When C16H4Cl4N4 (P-1, no. 2) (at 4 GPa) is calculated with rVV10 (remark: doubtful), the directionally averaged hole effective mass (harmonic mean) is 1.738 m0. When C14H14Cl2CdN2O (P-1, no. 2) is calculated with rVV10 (remark: doubtful), the directionally averaged hole effective mass (harmonic mean) is 2.368 m0. We ran r²SCAN on CdI3 (cadmium iodide) (C2, no. 5) (under biaxial strain of +2.4% in the (100) plane) and found that its directionally averaged hole effective mass (harmonic mean) is 1.663 m0, its median optical transition energy is 5.339 eV, its E_strained − E_unstrained is 1.416 meV per atom and its average in-plane stress (tensile positive) is 0.266 GPa. When SeSn2Te (Pmn2_1, no. 31) (+1.6% strain applied along the [100] axis) is calculated with r2SCAN+rVV10, the directionally averaged hole effective mass (harmonic mean) is 0.192 m0, the E_strained − E_unstrained is 1.023 meV per atom and the uniaxial stress (tension positive) is 0.671 GPa. We ran r²SCAN on In2ZrCl6 (indium zirconium chloride) (P-31m, no. 162) and found that its directionally averaged hole effective mass (harmonic mean) is 0.620 m0. When Ag3AsSe3 (R3c, no. 161) (under biaxial strain of -1.5% in the (0001) plane) is calculated with mBJ, the directionally averaged hole effective mass (harmonic mean) is 0.460 m0. We ran optB88-vdW on SSeSi (Ima2, no. 46) and found that its directionally averaged hole effective mass (harmonic mean) is 1.579 m0. When MgLa2SnO6 (magnesium lanthanum tin oxide) (R-3, no. 148) is calculated with WC (remark: doubtful), the directionally averaged hole effective mass (harmonic mean) is 1.849 m0. We ran r²SCAN on Na2SnBrI3 (I4mm) (at 3 GPa) (remark: doubtful: the k-mesh, or the interpolation on it, may be too coarse) and found that its directionally averaged hole effective mass (harmonic mean) is 0.070 m0. We ran r2SCAN+D3(BJ) on β-acetonitrile (C2H3N) (Cmc2_1, no. 36) (at 4 GPa) and found that its directionally averaged hole effective mass (harmonic mean) is 1.304 m0. We ran LDA on YAlO2S (P4mm) (remark: doubtful) and found that its directionally averaged hole effective mass (harmonic mean) is 0.758 m0. When C26H12Se8 (P-1, no. 2) (using the C26H12S8 cell parameters) is calculated with optB88-vdW, the directionally averaged hole effective mass (harmonic mean) is 0.812 m0. We ran AK13 on C14H24Si2 (C2/m, no. 12) (at 1.5 GPa) (remark: doubtful) and found that its directionally averaged hole effective mass (harmonic mean) is 4.149 m0. We ran r²SCAN on In2SeS (P2/m) (remark: doubtful: it relaxed to a cell whose proportions differ from the given one's by over 8%) and found that its directionally averaged hole effective mass (harmonic mean) is 0.523 m0, its GH is 18.59 GPa, its Hill-averaged Young's modulus is 44.93 GPa, its ν_VRH is 0.208 and its speed of sound (longitudinal, polycrystalline) is 3.062 km/s. We ran GGA-PBEsol on MgCd3Zn2S6 (P3m1) (-3% biaxial strain in the (11-20) plane, other dimensions held) and found that its directionally averaged hole effective mass (harmonic mean) is 0.513 m0 and its average in-plane stress (tensile positive) is -4.997 GPa. We ran r²SCAN on Pb2HgZn2Te5 (lead mercury zinc telluride) (R3m, no. 160) and found that its directionally averaged hole effective mass (harmonic mean) is 0.511 m0. We ran GGA-PBEsol on Cd5S6SeZn2 (R3m, no. 160) and found that its directionally averaged hole effective mass (harmonic mean) is 0.298 m0. When paraelectric barium aluminate (+2.4% [0001] uniaxial strain, lateral dimensions fixed) is calculated with MS2 (remark: doubtful), the directionally averaged hole effective mass (harmonic mean) is 2.053 m0. When h-boron nitride (P6_3/mmc, no. 194) is calculated with MS2 (remark: doubtful), the directionally averaged hole effective mass (harmonic mean) is 1.000 m0. When C13H10N4O5 (C2, no. 5) (under biaxial strain of +1.5% in the (010) plane) is calculated with r2SCAN+D3(BJ) (remark: doubtful), the directionally averaged hole effective mass (harmonic mean) is 4.365 m0. When CuHfLiS4Zn (P222, no. 16) is calculated with TPSS, the directionally averaged hole effective mass (harmonic mean) is 1.434 m0. We ran optB88-vdW on a nanosheet of MoS3TeW (in-plane εxx = εyy = +0.8%) and found that its directionally averaged hole effective mass (harmonic mean) is 2.551 m0. In experiments on unstrained GaAs (F-43m), the hole mass is 0.51 m_e (density-of-states). When WZ gallium arsenide (+1.8% [0001]/[1-100] shear strain) is calculated with PBEsol+D3(BJ), the directionally averaged hole effective mass (harmonic mean) is 0.103 m0, the E_strained − E_unstrained is 0.787 meV per atom and the shear stress σs is 0.623 GPa. When a nanosheet of WMoO6 (tungsten molybdenum oxide) (in-plane εxx = εyy = -0.8%) is calculated with GLLB-SC, the directionally averaged hole effective mass (harmonic mean) is 1.256 m0. We ran r²SCAN on Ac2HfN2Se2 (I4/mmm, no. 139) and found that its directionally averaged hole effective mass (harmonic mean) is 0.366 m0 and its median optical transition energy is 5.892 eV. We ran r²SCAN on As3Ga2In4P3 (P3m1, no. 156) and found that its directionally averaged hole effective mass (harmonic mean) is 0.110 m0, its GH is 35.57 GPa, its Hill-averaged Young's modulus is 90.59 GPa, its elastic stiffness coefficient c11 is 118.7 GPa and its elastic stiffness coefficient c12 is 41.67 GPa. When scandium(III) selenide (Pnma, no. 62) is calculated with mBEEF, the directionally averaged hole effective mass (harmonic mean) is 0.550 m0 and the median optical transition energy is 3.957 eV. When Ba2OsN2 (barium osmium nitride) (I4/mmm, no. 139) is calculated with mBEEF, the directionally averaged hole effective mass (harmonic mean) is 0.434 m0. When C10H10F6ClN2P (C2/m, no. 12) is calculated with rVV10 (remark: doubtful), the directionally averaged hole effective mass (harmonic mean) is 6.325 m0. Measurements on unstrained Se (trigonal, P3121) find a hole mass of 1.4 m_e (density-of-states). When trigonal Se (P3121) (+3% uniaxial strain along [11-20]) is calculated with r2SCAN+D3(BJ) (remark: doubtful), the directionally averaged hole effective mass (harmonic mean) is 0.403 m0. We ran HSE on F6GePd (R-3m, no. 166) (remark: doubtful) and found that its directionally averaged hole effective mass (harmonic mean) is 3.045 m0. We ran r²SCAN on AlInPSb (Pm, no. 6) and found that its directionally averaged hole effective mass (harmonic mean) is 0.193 m0.